Calculated properties

[r2SCAN+rVV10] N adsorbed on clean Ru(0001), coverage 5.3 nm⁻², A = 0.76 nm² per surface cell (remark: from a provisional projection): mean N-Ru ICOHP (added N bonded to 3 Ru, in an hcp hollow) = -5.20 eV, mean N-Ru bond order ICOBI (added N bonded to 3 Ru, in an hcp hollow) = 0.77